[r²SCAN] hexagonal PtTaN2 in P6_3/mmc, hexagonal: density = 13.18 g/cm3, E_hull (compound itself excluded from the hull) = 287 meV/atom, crystal binding energy relative to isolated atoms = 6.39 eV per atom, D(E_F) = 0.19 per eV per atom
[r²SCAN] tetragonal RuBeGe in I4mm, tetragonal: density = 8.45 g/cm3, E_hull (compound itself excluded from the hull) = 34 meV/atom, crystal binding energy relative to isolated atoms = 4.98 eV per atom
[optB86b-vdW] rhombohedral Sb2Te5 in R-3m, rhombohedral: density = 6.58 g/cm3, D(E_F) = 0.627 per eV per atom
[r²SCAN] tetragonal CoBe2Si3 in I4cm, tetragonal: density = 3.78 g/cm3, E_hull (compound itself excluded from the hull) = 198 meV/atom, crystal binding energy relative to isolated atoms = 4.39 eV per atom, D(E_F) = 0.26 per eV per atom